DFT results

- Mn2P2S3Te3, freestanding sheet, both in-plane lattice constants changed by +1%: DFT (PBEsol) (remark: doubtful) E_vac − EF 4.89 eV